Computed values

Pt(111)/w-Al0.67Sc0.33N(0001)/Pt(111) capacitor in short circuit, 8 cation planes thick, ordered alloy with zigzag chains of the rarer cation, fcc Pt strained to fit the film, abrupt single-domain model, with 1/3 N removed for each outermost cation at its top interface, polarized away from the top interface by RPBE on r2SCAN+rVV10 geometries (remark: not checked against measurements) -> shift of the top interface's electron barrier from the stoichiometric interface's -0.20 eV
short-circuited Mo(110)/Hf0.5Zr0.5O2(001)/Mo(110) capacitor with a polar Pca2_1 film, 8 cation planes thick, ordered alloy, bcc Mo strained to fit the film, abrupt single-domain model, polarization counted from cubic fluorite, with 1/6 O added for each outermost cation at its top interface, polarized toward the top interface by RPBE on r2SCAN+rVV10 geometries (remark: not checked against measurements) -> shift of the top interface's electron barrier from the stoichiometric interface's 0.13 eV